In4SnPb3 (I-42m) | PBEsol (remark: doubtful: the cell and its end members may not have kept one structure) | mixing energy relative to InSn and InPb in the I-4m2 structure -3.703 meV atom⁻¹
In2SnPb (I-42d) | r2SCAN (remark: doubtful: it includes the strain energy of another functional's geometry) | mixing energy relative to InSn and InPb in the I-4m2 structure -5.117 meV atom⁻¹